DFT results

With r2SCAN meta-GGA, we obtain for face-centered cubic silver (remark: doubtful) a DOS within ~0.2 eV of E$_{F}$ of 0.262 states/eV per atom. With DFT (PBEsol), we obtain for L1₁-ordered PtCu a DOS within ~0.2 eV of E$_{F}$ of 0.458 states/eV per atom and a mean carrier speed at the Fermi energy of 6.924 10⁵ m/s. Calculations on PdNiGe$_{2}$ [Pmn2$_{1}$] with DFT-LDA yield a DOS within ~0.2 eV of E$_{F}$ of 0.310 states/eV per atom. Calculations on HfZrCo$_{6}$B [P4mm] ((100) biaxial strain, ε = -3.6%) with WC yield a DOS within ~0.2 eV of E$_{F}$ of 0.780 states/eV per atom, a spin polarisation near the Fermi level of -47.53 % and a maximum spin magnetic moment on a single atom of 0.764 μB. With r²SCAN+rVV10, we obtain for SnSi$_{2}$CGe$_{2}$ [P3m1] a DOS within ~0.2 eV of E$_{F}$ of 0.234 states/eV per atom. With DFT (PBEsol), we obtain for V2H [C2/m] a DOS within ~0.2 eV of E$_{F}$ of 0.732 states/eV per atom and a mean carrier speed at the Fermi energy of 3.339 10⁵ m/s. With DFT (PBE), we obtain for MnP-type nickel monosilicide ((001) biaxial strain, ε = -1%) a DOS within ~0.2 eV of E$_{F}$ of 0.297 states/eV per atom and a mean in-plane stress (negative in compression) of -2.896 GPa. With DFT (PBE), we obtain for ordered Zr$_{0.5}$Ti$_{0.5}$N [P$\bar{6}$m2] (ε$_{biax}$ = +1.5% in the (0001) plane, all other strains zero) a DOS within ~0.2 eV of E$_{F}$ of 0.269 states/eV per atom. Calculations on IrPtGe2 [Pmc21] with TPSS yield a DOS within ~0.2 eV of E$_{F}$ of 0.162 states/eV per atom. With revPBE, we obtain for BeAu$_{2}$ [I4/mmm] a DOS within ~0.2 eV of E$_{F}$ of 0.245 states/eV per atom and a mean carrier speed at the Fermi energy of 11.14 10⁵ m/s. Calculations on cadmium tin nitride (CdSnN$_{2}$) [R3m] with r2SCAN meta-GGA yield a DOS within ~0.2 eV of E$_{F}$ of 0.124 states/eV per atom. With DFT-LDA, we obtain for Ta2Nb3C5 [R-3m] (on the lattice of Ta2Nb3N5) a DOS within ~0.2 eV of E$_{F}$ of 0.356 states/eV per atom.